Simulation summary

Formula; Space group; Functional; Atomic volume [Å3/atom]
ZrTaAu; P4/nmm, No. 129; DFT (r2SCAN); 19